{"compound": "gaseous Sr(OH)", "system": "name: hydroxostrontium", "method": "ωB97X-D3(BJ)", "ω_1 (harmonic, 4 modes in ascending order) [1/cm]": 383, "ω_2 (harmonic, 4 modes in ascending order) [1/cm]": 390, "ω_3 (harmonic, 4 modes in ascending order) [1/cm]": 537, "ω_4 (harmonic, 4 modes in ascending order) [1/cm]": 3989}
{"compound": "Q³ α-cristobalite SiO₂(101) surface (4.9 SiOH nm⁻²)", "system": "band of the bend of OH bonded to Si (mixed with the rock of CH3 bonded to N; the higher in wavenumber of 2 such; one mode per cell) at the reacting site before the step O-Hf(C5H5)(NMe2)2* → O-HfH(C5H5)(NMe2)* + MeN=CH2 (earlier: HfCp(NMe2)3 binds at O-H and loses NMe2 as HNMe2), 1.6 nm² cell", "method": "r²SCAN+rVV10", "remark": "such values missed their lab check in r2SCAN+rVV10", "ω_harm [1/cm]": 1186}
{"compound": "β-Si₃N₄(0001) with 6.0 NH₂/nm² and 6.0 NH/nm²", "system": "band of the antisymmetric Si-N stretch of NH bonded to two Si (mixed with the rock of NH2 bonded to Si; one mode per cell) at the reacting site after the step N-H* + Hf(NEtMe)4 → N-Hf(NEtMe)3* + HNEtMe, 1.5 nm² cell", "method": "rev-vdW-DF2", "remark": "such values missed their lab check in r2SCAN+rVV10; the product may have lower forms", "ω_harm [1/cm]": 914}
{"compound": "otherwise H-covered Si(110)", "system": "band of the antisymmetric Si-Cl stretch of Cl bonded to Si (one mode per cell) at the reacting site after the step SiHCl3(g) → SiHCl2* + Cl* (at two bonded surface atoms (bare Si and bare Si)), 1.3 nm² cell", "method": "rev-vdW-DF2", "remark": "the product may have lower forms", "ω_harm [1/cm]": 537}
{"compound": "zinc-blende Si₀.₅Ge₀.₅", "system": "complex of hydrogen at an interstitial site and boron at the germanium position, an ordered alloy, charge 0, C3v symmetry, local vibrational mode: the 6th highest of 6, in a phonon gap", "method": "r²SCAN", "remark": "its lab check passed, but had no case like this", "harmonic vibrational wavenumber [1/cm]": 274, "harmonic local-mode frequency with boron-10 substituted for the defect's boron-11 atom [1/cm]": 275, "wavenumber ν̃ in the harmonic approximation (Si-30 replacing one Si-28 atom 1.63 Å away from the defect's H) [1/cm]": 270}
{"compound": "AlN(10-10), with one NH2 on each top Al and one H on each top N", "system": "band of the N-H stretch of NH bonded to Al and Mo (one mode per cell) at the reacting site after the step N-H* + MoO2Cl2 → N-MoO2Cl* + HCl, 0.9 nm² cell", "method": "GGA-PBEsol", "remark": "the product may have lower forms", "ω_harm [1/cm]": 3335}
{"compound": "H-saturated Ge(100)-2×1 (two H per dimer, one on each Ge)", "system": "gain peak (mostly the antisymmetric C-H stretch of CH2 bonded to C and N) in the infrared difference spectrum (after less before, reacting groups only, field normal to the surface, 20 cm-1 line width) of the step Ge-H* + Hf(NEtMe)4 → Ge-Hf(NEtMe)3* + HNEtMe, 1.3 nm² cell", "method": "r²SCAN+rVV10", "remark": "the product may have lower forms", "ω_harm [1/cm]": 2945}
{"compound": "ordered Hf₀.₅Zr₀.₅O₂", "space_group": "No. 7", "system": "complex of a zirconium monovacancy and silicon at the hafnium position, polar orthorhombic phase, Hf and Zr in alternate (001) planes, charge -4, C1 symmetry, local vibrational mode: the 3rd highest of 4, mostly of atoms other than the defect's Si", "method": "HSE06 at r²SCAN's lattice", "remark": "its lab check passed, but had no case like this", "harmonic vibrational wavenumber [1/cm]": 841}
{"compound": "cubic Y2O3", "space_group": "Ia-3", "system": "Si on Y's site, charge +1, C2 symmetry, local vibrational mode: the 3rd highest of 4", "method": "HSE06 at r²SCAN's lattice", "remark": "its lab check passed, but had no case like this", "harmonic vibrational wavenumber [1/cm]": 765}
{"compound": "chlorinated α-Al2O3(0001), with 5.1 terminal Cl and 5.1 bridging OH per nm²", "system": "band of the bend of OH bonded to three Al (the lower in wavenumber of 2 such; 7 modes per cell), 1.4 nm² cell", "method": "GGA-PBEsol", "remark": "such values missed their lab check in r2SCAN+rVV10; less sure, as it couples to atoms that were held", "harmonic freq. (intensity-weighted avg.) [1/cm]": 671}
{"compound": "zinc-blende AlAs", "space_group": "F-43m", "system": "vacancy of As next to interstitial H, charge -2, Cs symmetry, local vibrational mode: the highest of 4, mainly a stretch of Al-H", "method": "RPBE at r²SCAN's lattice", "remark": "rough, as the stretch pulls hard on its neighbours", "harmonic wavenumber for a supercell of 64 lattice sites with single-k-point sampling [1/cm]": 1849}
{"compound": "hydroxylated m-HfO₂(-111) with 2.3 terminal and 2.3 bridging OH groups per nm²", "system": "band of the bend of OH bonded to two Hf (the lower in wavenumber of 2 such; 3 modes per cell), 1.3 nm² cell", "method": "GGA-PBEsol", "remark": "such values missed their lab check in r2SCAN+rVV10", "harmonic freq. (intensity-weighted avg.) [1/cm]": 1024}
{"compound": "adsorbate-free W(110)", "system": "band of the up-and-down vibration of H bonded to three W (mixed with the in-plane vibration of H bonded to three W; one mode per cell) at the reacting site before the step Cl* + H* → HCl (earlier: HCl dissociates at a bond to H), 1.1 nm² cell", "method": "GGA-PBEsol", "remark": "such values missed their lab check in r2SCAN+rVV10", "ω_harm [1/cm]": 1225}
{"compound": "gaseous Ti(SH)", "system": "name: (sulfanyl)titanium", "method": "ωB97X-D3(BJ)", "ω_1 (harmonic, 3 modes in ascending order) [1/cm]": 377, "ω_2 (harmonic, 3 modes in ascending order) [1/cm]": 458, "ω_3 (harmonic, 3 modes in ascending order) [1/cm]": 2709}
{"compound": "adsorbate-free Ru(0001)", "system": "band of the in-plane vibration of H bonded to three Ru (the higher in wavenumber of 2 such; one mode per cell) at the reacting site after the step N2H4 → NHNH2* + H* (N2H4 dissociates at a bond to H), 1.0 nm² cell", "method": "rev-vdW-DF2", "remark": "such values missed their lab check in r2SCAN+rVV10; the product may have lower forms", "ω_harm [1/cm]": 784}
{"compound": "4H-SiC", "space_group": "P63mc", "system": "vacancy of C next to interstitial H, 4H polytype, charge +1, Cs symmetry, local vibrational mode: the only one, mainly a stretch of Si-H", "method": "PBEsol at r²SCAN's lattice", "remark": "may depend on the cell's size and k-points; rough, as the stretch pulls hard on its neighbours", "harmonic vibrational wavenumber [1/cm]": 1637}
{"compound": "IGZO", "space_group": "No. 10", "system": "complex of silicon at the gallium position and nitrogen at the oxygen position, Ga and Zn ordered in rows, charge +1, C1 symmetry, local vibrational mode: the 3rd highest of 4", "method": "HSE06 at r²SCAN's lattice", "remark": "its lab check passed, but had no case like this", "harmonic vibrational wavenumber [1/cm]": 790}
{"compound": "wurtzite GaN", "space_group": "P63mc", "system": "O on N's site, charge +1, C3v symmetry, local vibrational mode: the highest of 2, 2-fold degenerate, in a phonon gap", "method": "RPBE at r²SCAN's lattice", "remark": "its lab check passed, but had no case like this", "harmonic vibrational wavenumber [1/cm]": 430}
{"compound": "gaseous InCl2I⁻", "system": "doublet, anion of: dichloroiodoindium", "method": "ωB97X-D3(BJ)", "ω_1 (harmonic, 6 modes in ascending order) [1/cm]": 62, "ω_2 (harmonic, 6 modes in ascending order) [1/cm]": 74, "ω_3 (harmonic, 6 modes in ascending order) [1/cm]": 97, "ω_4 (harmonic, 6 modes in ascending order) [1/cm]": 178, "ω_5 (harmonic, 6 modes in ascending order) [1/cm]": 294, "ω_6 (harmonic, 6 modes in ascending order) [1/cm]": 296}
{"compound": "gaseous Si(NH2)⁺", "system": "singlet, cation of: amidosilicon", "method": "ωB97X-D3(BJ)", "ω_1 (harmonic, 6 modes in ascending order) [1/cm]": 570, "ω_2 (harmonic, 6 modes in ascending order) [1/cm]": 664, "ω_3 (harmonic, 6 modes in ascending order) [1/cm]": 1000, "ω_4 (harmonic, 6 modes in ascending order) [1/cm]": 1548, "ω_5 (harmonic, 6 modes in ascending order) [1/cm]": 3490, "ω_6 (harmonic, 6 modes in ascending order) [1/cm]": 3566}
{"compound": "gaseous NHBr2⁻", "system": "doublet, in loosely held pieces, anion of: dibromoamine", "method": "ωB97X-D3(BJ)", "ω_1 (harmonic, 6 modes in ascending order) [1/cm]": 48, "ω_2 (harmonic, 6 modes in ascending order) [1/cm]": 186, "ω_3 (harmonic, 6 modes in ascending order) [1/cm]": 481, "ω_4 (harmonic, 6 modes in ascending order) [1/cm]": 666, "ω_5 (harmonic, 6 modes in ascending order) [1/cm]": 1332, "ω_6 (harmonic, 6 modes in ascending order) [1/cm]": 3069}
{"compound": "gaseous W(O)H2", "system": "name: dihydridooxotungsten", "method": "ωB97X-D3(BJ)", "ω_1 (harmonic, 6 modes in ascending order) [1/cm]": 302, "ω_2 (harmonic, 6 modes in ascending order) [1/cm]": 525, "ω_3 (harmonic, 6 modes in ascending order) [1/cm]": 774, "ω_4 (harmonic, 6 modes in ascending order) [1/cm]": 1094, "ω_5 (harmonic, 6 modes in ascending order) [1/cm]": 1891, "ω_6 (harmonic, 6 modes in ascending order) [1/cm]": 1926}
{"compound": "magnesia", "system": "complex of hydrogen at an interstitial site and a magnesium monovacancy, charge -1, C4v symmetry, local vibrational mode: the 2nd highest of 2, a bend or wag of H across its bond to O, 2-fold degenerate", "method": "RPBE at r²SCAN's lattice", "harmonic vibrational wavenumber [1/cm]": 817}